DFT results

zb-AlN:Ca,Ge with Ca on 25% and Ge on 25% of cation sites, stress-free, one quasi-random Al24Ca12Ge12N48 cell
functional: r2SCAN+rVV10
mean Bader charge of Al: 2.48 e
mean Bader charge of Ge: 1.99 e
mean Bader charge of Ca: 1.43 e
mean Bader charge of N: -2.09 e

amorphous 4:2:3 indium-gallium-zinc oxide, O atom (bonded to 2 In and 1 Zn; 3.16 Å from the defect) at an O vacancy (charge +2; the missing O was bonded to 1 In, 1 Ga and 1 Zn; nearest metals In at 2.3 Å, Zn at 2.7 Å, Zn at 2.7 Å, Ga at 3.2 Å and Ga at 3.4 Å)
functional: r2SCAN
remark: not checked against measurements; a learned potential made the glass; includes a lasting rearrangement of the glass; without the cell's charged background, about 0.2 eV higher per unit of positive charge; with the core hole its sign may differ
initial-state O 1s binding-energy shift (relative to its element's mean in the defect-free film): -0.35 eV
initial-state O 1s binding-energy shift (relative to the same atom without the defect): -0.18 eV

zinc-blende ZnSe [F-43m], P on Se's site, net spin 1 μB at charge 0 and 0 μB at charge -1
functional: r2SCAN
remark: depends on the cell's size; such barriers missed their lab check, and real ones can be far lower
Marcus capture barrier (hole capture at charge -1): 0.01 eV

beta-silicon nitride [P63/m], vacancy–H defect pair (Vac_Si–H_i), net spin 0 μB at charge -1 and 1 μB at charge -2, in a metastable form at charge -1
functional: HISS
remark: one charge is never the lowest (negative U); such values missed their lab check
emission width at 0 K (electron capture at charge -1): 0.66 eV
emission width at 0 K (hole capture at charge -2): 0.63 eV

a free-standing (001) film of 8 cation layers cut from α-PbO2-type (Pbcn) GeO2, indexed on a 4.3 × 5.3 × 4.8 Å cell, bare
functional: r2SCAN+rVV10
remark: not checked against measurements
surface energy (mean of both faces): 1.73 J/m²
energy relative to the bulk rutile (P42/mnm) phase: 408.3 meV per cation

cubic diamond (carbon), substitutional O (O_C), net spin 1 μB at charge +1 and 0 μB at charge 0
functional: HISS
remark: the spin is unsure; may be a broken-symmetry spin state; this method missed its lab check
transition level above valence band (+1/0): 2.37 eV
transition level below conduction band (+1/0): 3.65 eV

CH4* → CH3* + H* on Rh(100)
functional: harmonic transition-state theory on RPBE//rev-vdW-DF2
log10 of the backward rate constant in s⁻¹ (300 °C, per site at unit coverages): 9.5
log10 of the reaction probability per collision from the gas (300 °C): -8.2

theta-alumina, N–vacancy defect pair (N_O–Vac_Al), charge +3, spin 1/2, on the Al site with 4 O at a mean 1.77 Å and the O site with 3 Al at a mean 1.83 Å, about Cs symmetry, nucleus: O with 3 Al at 1.78 to 1.86 Å, 3.75 Å from the atom with the most spin
functional: r2SCAN on HSE06 geometries
quadrupole coupling eQVzz/h of ¹⁷O: 3.48 MHz
net spin on the atom (in its Voronoi cell): 0.011 electrons

the reaction Al(C2H5)2(acac)* → Al(C2H5)(acac)* + C2H5* on Al-terminated Ni2Al3(10-11), acac: acetylacetonate
functional: rev-vdW-DF2
remark: this method missed its lab check
activation barrier from the adsorbed reactant: 0.29 eV
energy of the transition state relative to the gas-phase reactant: -2.48 eV

4H-SiC(000-1), with one H on each top C atom, after replacing 3.1 H per nm² by Cl, reaction H(surface) + HCl(g) → Cl(surface) + H2(g), 0.98 nm² cell
functional: rev-vdW-DF2//r2SCAN+rVV10
remark: r2SCAN+rVV10 missed its lab check on metals; on the hexagonally stacked one of this polytype's two terraces
mean reaction energy (from zero up to this coverage): 0.60 eV
mean reaction energy (from 1.0 per nm² up to this coverage): 0.62 eV

amorphous indium zinc oxide with an atomic In:Zn ratio of 1:5, Zn atom (neighbours O at 1.87, 1.89 and 1.89 Å; nearest metal Zn at 2.86 Å; 2.53 Å from the defect) at an O vacancy (charge +2; the missing O was bonded to 1 In and 3 Zn; nearest metals Zn at 2.4 Å, Zn at 2.5 Å, Zn at 2.7 Å, Zn at 3.1 Å and In at 3.1 Å)
functional: r2SCAN
remark: not checked against measurements; a learned potential made the glass; includes a lasting rearrangement of the glass; without the cell's charged background, about 0.2 eV higher per unit of positive charge; with the core hole its sign may differ
initial-state Zn 1s binding-energy shift (relative to its element's mean in the defect-free film): 1.05 eV
initial-state Zn 1s binding-energy shift (relative to the same atom without the defect): 0.92 eV

otherwise H-terminated AlN(0001)-(2×2) with N adatoms, reaction SiH3* + H* → SiH4(g) (recombinative desorption) at an adatom and the nearest rest atom (N-SiH3 and Al-H), 1.00 nm² cell
functional: transition-state theory on RPBE//r2SCAN+rVV10
remark: r2SCAN+rVV10 missed its lab check on barriers; the products lie above the transition state
log10 of the rate constant of crossing the barrier in s⁻¹ (1100 °C): 2.4
log10 of the rate constant of crossing the barrier in s⁻¹ (1350 °C): 3.9
log10 of the rate constant of crossing the barrier in s⁻¹ (1600 °C): 5.1